Simulation summary

## amorphous InGaZnO4, Zn atom (bonded to 4 O; 2.19 Å from the defect) at an O vacancy (charge 0; the missing O was bonded to 1 In and 3 Zn; nearest metals In at 1.6 Å, Zn at 1.8 Å, Zn at 2.2 Å, Zn at 2.6 Å and In at 3.2 Å)
r²SCAN results
remark: not checked against measurements; a learned potential made the glass; with the core hole its sign may differ
initial-state ΔBE(Zn 1s) vs. the Zn mean in the defect-free film: 0.29 eV
initial-state Zn 1s core-level binding energy shift relative to the same atom in the defect-free structure: 0.81 eV